DFT results

1. SrGa3Ge [I4mm], start: PBEsol: G0W0@PBEsol electron lifetime at 2 eV (G0W0 on PBEsol) 10.6 fs, electron λ_inel (2 eV, G₀W₀ on PBEsol) 7.8 nm, PBEsol+G0W0 quasiparticle lifetime of holes 2 eV below the Fermi level 10.3 fs, hot-hole inelastic scattering length at 2 eV by G0W0 starting from PBEsol 6.3 nm, electron λ_inel (5 eV, G₀W₀ on PBEsol) 1.5 nm
2. Mg-Cd-Tl compound Mg6Cd3Tl [P21/m], start: PBEsol: G0W0@PBEsol electron lifetime at 2 eV (G0W0 on PBEsol) 9.1 fs, electron λ_inel (2 eV, G₀W₀ on PBEsol) 8.4 nm, PBEsol+G0W0 quasiparticle lifetime of holes 2 eV below the Fermi level 7.6 fs, hot-hole inelastic scattering length at 2 eV by G0W0 starting from PBEsol 6.4 nm, electron λ_inel (5 eV, G₀W₀ on PBEsol) 1.6 nm
3. LaHfN2 [R-3m], start: PBEsol: G0W0@PBEsol electron lifetime at 2 eV (G0W0 on PBEsol) 7.4 fs, electron λ_inel (2 eV, G₀W₀ on PBEsol) 3.4 nm, PBEsol+G0W0 quasiparticle lifetime of holes 2 eV below the Fermi level 19.4 fs, hot-hole inelastic scattering length at 2 eV by G0W0 starting from PBEsol 6.3 nm, electron λ_inel (5 eV, G₀W₀ on PBEsol) 1.0 nm
4. manganese rhodium silicide MnRhSi [Pnma]: G0W0@PBEsol electron lifetime at 2 eV (G0W0 on PBEsol) 3.0 fs, electron λ_inel (2 eV, G₀W₀ on PBEsol) 0.9 nm, electron λ_inel (5 eV, G₀W₀ on PBEsol) 0.7 nm, PBEsol+G0W0 quasiparticle lifetime of holes 2 eV below the Fermi level 4.5 fs, hot-hole inelastic scattering length at 2 eV by G0W0 starting from PBEsol 0.6 nm, IMFP of majority-spin electrons relative to minority-spin electrons at 2 eV (single-shot GW, PBEsol orbitals) 13.6
5. NiAs-type MnAs: G0W0@PBEsol electron lifetime at 2 eV (G0W0 on PBEsol) 2.2 fs, electron λ_inel (2 eV, G₀W₀ on PBEsol) 0.9 nm, electron λ_inel (5 eV, G₀W₀ on PBEsol) 1.5 nm, PBEsol+G0W0 quasiparticle lifetime of holes 2 eV below the Fermi level 4.8 fs, hot-hole inelastic scattering length at 2 eV by G0W0 starting from PBEsol 1.1 nm, IMFP of majority-spin electrons relative to minority-spin electrons at 2 eV (single-shot GW, PBEsol orbitals) 4.4
6. Nb-Mo compound Nb3Mo2 [P-3m1], start: PBEsol: G0W0@PBEsol electron lifetime at 2 eV (G0W0 on PBEsol) 4.8 fs, electron λ_inel (2 eV, G₀W₀ on PBEsol) 2.3 nm, PBEsol+G0W0 quasiparticle lifetime of holes 2 eV below the Fermi level 3.7 fs, hot-hole inelastic scattering length at 2 eV by G0W0 starting from PBEsol 1.3 nm, electron λ_inel (5 eV, G₀W₀ on PBEsol) 0.7 nm
7. Ca2HgTl [Fm-3m], start: PBEsol: G0W0@PBEsol electron lifetime at 2 eV (G0W0 on PBEsol) 7.1 fs, electron λ_inel (2 eV, G₀W₀ on PBEsol) 2.6 nm, PBEsol+G0W0 quasiparticle lifetime of holes 2 eV below the Fermi level 2.1 fs, hot-hole inelastic scattering length at 2 eV by G0W0 starting from PBEsol 1.6 nm, electron λ_inel (5 eV, G₀W₀ on PBEsol) 0.4 nm
8. technetium iron germanide TcFe6Ge [Cmmm]: G0W0@PBEsol electron lifetime at 2 eV (G0W0 on PBEsol) 3.1 fs, electron λ_inel (2 eV, G₀W₀ on PBEsol) 0.6 nm, electron λ_inel (5 eV, G₀W₀ on PBEsol) 0.6 nm, PBEsol+G0W0 quasiparticle lifetime of holes 2 eV below the Fermi level 3.2 fs, hot-hole inelastic scattering length at 2 eV by G0W0 starting from PBEsol 0.3 nm, IMFP of majority-spin electrons relative to minority-spin electrons at 2 eV (single-shot GW, PBEsol orbitals) 6.2
9. SrCu4As2 [R-3m], start: PBEsol: G0W0@PBEsol electron lifetime at 2 eV (G0W0 on PBEsol) 9.9 fs, electron λ_inel (2 eV, G₀W₀ on PBEsol) 6.0 nm, PBEsol+G0W0 quasiparticle lifetime of holes 2 eV below the Fermi level 10.0 fs, hot-hole inelastic scattering length at 2 eV by G0W0 starting from PBEsol 2.0 nm, electron λ_inel (5 eV, G₀W₀ on PBEsol) 1.7 nm
10. calcium silicide Ca2Si3 [Cmcm], start: PBEsol: G0W0@PBEsol electron lifetime at 2 eV (G0W0 on PBEsol) 5.2 fs, electron λ_inel (2 eV, G₀W₀ on PBEsol) 2.5 nm, PBEsol+G0W0 quasiparticle lifetime of holes 2 eV below the Fermi level 6.4 fs, hot-hole inelastic scattering length at 2 eV by G0W0 starting from PBEsol 1.9 nm, electron λ_inel (5 eV, G₀W₀ on PBEsol) 0.52 nm
11. Hf4BN3 [Pm-3m], start: PBEsol: G0W0@PBEsol electron lifetime at 2 eV (G0W0 on PBEsol) 9.7 fs, electron λ_inel (2 eV, G₀W₀ on PBEsol) 7.0 nm, PBEsol+G0W0 quasiparticle lifetime of holes 2 eV below the Fermi level 12.7 fs, hot-hole inelastic scattering length at 2 eV by G0W0 starting from PBEsol 6.1 nm, electron λ_inel (5 eV, G₀W₀ on PBEsol) 1.2 nm
12. iron nickel phosphide Fe3NiP2 [Pmc21]: G0W0@PBEsol electron lifetime at 2 eV (G0W0 on PBEsol) 3.5 fs, electron λ_inel (2 eV, G₀W₀ on PBEsol) 1.0 nm, electron λ_inel (5 eV, G₀W₀ on PBEsol) 0.9 nm, PBEsol+G0W0 quasiparticle lifetime of holes 2 eV below the Fermi level 2.4 fs, hot-hole inelastic scattering length at 2 eV by G0W0 starting from PBEsol 0.2 nm, IMFP of majority-spin electrons relative to minority-spin electrons at 2 eV (single-shot GW, PBEsol orbitals) 3.2
13. lithium cobalt sulfide LiCo2S4 [Fd-3m], start: PBEsol: G0W0@PBEsol electron lifetime at 2 eV (G0W0 on PBEsol) 2.2 fs, electron λ_inel (2 eV, G₀W₀ on PBEsol) 0.5 nm, PBEsol+G0W0 quasiparticle lifetime of holes 2 eV below the Fermi level 1.6 fs, hot-hole inelastic scattering length at 2 eV by G0W0 starting from PBEsol 0.4 nm, electron λ_inel (5 eV, G₀W₀ on PBEsol) 2.41 nm
14. Ti3Pt [Pm-3n], start: PBEsol: G0W0@PBEsol electron lifetime at 2 eV (G0W0 on PBEsol) 3.39 fs, electron λ_inel (2 eV, G₀W₀ on PBEsol) 0.8 nm, PBEsol+G0W0 quasiparticle lifetime of holes 2 eV below the Fermi level 1.9 fs, hot-hole inelastic scattering length at 2 eV by G0W0 starting from PBEsol 0.7 nm, electron λ_inel (5 eV, G₀W₀ on PBEsol) 0.4 nm